Q: What does r2SCAN + T-matrix and Boltzmann transport give for Ag on In's site in zinc-blende InP (space group F-43m) (charge -2, no free-carrier scattering, 1e20 defects/cm³) (remark: this method missed its lab check on dopants that give free carriers; the defect's scattering is probably a little low; the change in the bonds probably reaches beyond the atoms calculated)?
A: The average phonon-defect scattering rate at 0.5 THz due to force-constant changes only is 0.030 ns⁻¹, the average phonon-defect scattering rate at 1 THz due to force-constant changes only is 0.91 ns⁻¹, the average phonon-defect scattering rate at 1.5 THz due to force-constant changes only is 33 ns⁻¹, the average phonon-defect scattering rate at 2 THz due to force-constant changes only is 46 ns⁻¹ and the average phonon-defect scattering rate at 3 THz due to force-constant changes only is 38 ns⁻¹.

Task: estimate the ωB97M-V//ωB97X-D3(BJ) result for gaseous NHBr2 (name: dibromoamine).
Answer: Br 4p component of the MO hosting the attached electron after dissociation of the anion 94 %, N 2p component of the MO hosting the attached electron after dissociation of the anion 5 % and ⟨r²⟩^(1/2) of the extra electron's orbital in the dissociated anion 1.6 Å